* amorphous form of InGaZnO4, O atom (neighbours Ga at 1.85 Å (which has 4 O), Zn at 1.89 Å (3 O), Zn at 1.98 Å (4 O); 3.93 Å from the defect) at an O vacancy (charge +2; the missing O was bonded to 2 Ga and 1 Zn; nearest metals Zn at 1.8 Å, Ga at 2.2 Å, Ga at 2.3 Å, Zn at 2.9 Å and Zn at 3.4 Å): HSE06 ΔSCF on r2SCAN geometries (remark: not checked against measurements; a learned potential made the glass; without the cell's charged background, about 0.2 eV higher per unit of positive charge) core-level O 1s binding-energy shift (relative to its element's mean in the defect-free film) 0.40 eV